Calculated properties

Compound	Case	Functional	Remark	NQCC C_Q for Ga-71 [MHz]
InGaZnO4 in the amorphous phase	Ga atom (bonded to 4 O; 2.04 Å from the defect) at an O vacancy (charge +2; the missing O was bonded to 1 In, 1 Ga and 2 Zn; nearest metals Zn at 1.9 Å, Ga at 2.0 Å, Zn at 2.4 Å, In at 2.5 Å and Ga at 3.2 Å)	HSE06 on r2SCAN geometries	such values missed their lab check; a learned potential made the glass	31.8
amorphous In-Ga-O with In:Ga = 1:5	Ga atom (bonded to 5 O at 1.88 to 2.13 Å), defect-free, quenched sample 8	LAK on r2SCAN geometries	such values missed their lab check; a learned potential made the glass	13.6